Computed values

a single Na adatom on Au(100) was studied in r2SCAN+rVV10, where its energy change on exchange with a surface atom equals 0.574 eV.
Within r2SCAN+rVV10, an undercoordinated O with one Si neighbor near the interface of amorphous SiO2 on monolayer MoS2 (in the amorphous SiO2, 2.4 Å away from interface 2) (remark: one site in one model; shallow levels aren't counted) is found to have a stable charge with the Fermi level at the VBM of monolayer MoS2 of 0.00 e and a stable charge with the Fermi level at the CBM of monolayer MoS2 of -1 e.